Simulation summary

Ti3Co on amorphous HfO2; r²SCAN (remark: a learned potential made the glass; this method failed a lab check: effective work function on HfO₂); effective gate work function φm,eff 3.54 eV
InGaO3(0001) (P63/mmc)/Bi2O2Te(112) (I4/mmm) junction; r2SCAN+rVV10 with HSE06 band edges; Ev(InGaO3) - Ev(Bi2O2Te) -2.77 eV; Ec(InGaO3) - Ec(Bi2O2Te) 0.325 eV